Simulation summary

Calculations on Hf4AuGeC2 [#187] with r2SCAN yield a formation energy per atom of -0.84 eV per atom.
Calculations on CoCrO4 [#63] with HSE06 yield a calculated Eg of 2.61 eV.
With r2SCAN, we obtain for V3Fe2Ga2 [R-3m] a C11 of 269 GPa, a C12 of 75.6 GPa, a C13 of 44.7 GPa, a C33 of 282 GPa, a C44 of 53.0 GPa and a C14 of 35.6 GPa.
With r2SCAN, we obtain for Pd4Pt4Al [I4/mmm] a V/N of 14.9 Å³/atom.
With r²SCAN+rVV10, we obtain for RaTe3 [#113] an E above hull of 0.0 meV atom⁻¹, an E_coh per atom of 3.35 eV per atom, a ρ_calc of 6.86 g/cm^3 and an E_form (SOC) of -1.045 eV per atom.
With r²SCAN+rVV10, we obtain for Sb(SeH)Se [#62] a shortest H–Se distance of 1.48 Å and a shortest Sb–Se distance of 2.59 Å.
Calculations on Y6GeSi2S3 [C2/m] with r2SCAN yield a C46 of -14.5 GPa.
With r²SCAN shifted to the HSE06 gap + SOC, we obtain for Tl2Y2Te3S [P3m1] an ordinary index no at 589 nm (E ⊥ c) of 3.34 and a n (E ∥ c, λ = 589 nm) of 3.50.